- cubic Y2O3 (Ia-3), Si_Y-H_i associate, defect charge +2, C1 point symmetry: HSE06 at r²SCAN's lattice bond length r(H–O) in the defect centre 0.983 Å, H...O separation between the hydrogen of the defect and the closest acceptor it points towards 1.753 Å, average Si–O bond length over 4 bonds to the defect Si 1.683 Å
- rock-salt MgO, Na_Mg-H_i associate, Cs-symmetric defect, net charge 0: RPBE at r²SCAN's lattice bond length r(H–O) in the defect centre 0.973 Å, H...O separation between the hydrogen of the defect and the closest acceptor it points towards 2.257 Å, bond length r(Na–H) in the defect centre 1.801 Å
- cubic Sc2O3 (Ia-3), Mg on Sc's site next to interstitial H, charge 0, C1 symmetry: RPBE at r²SCAN's lattice bond length r(H–O) in the defect centre 1.021 Å, H...O separation between the hydrogen of the defect and the closest acceptor it points towards 1.581 Å, bond length r(Mg–H) in the defect centre 2.027 Å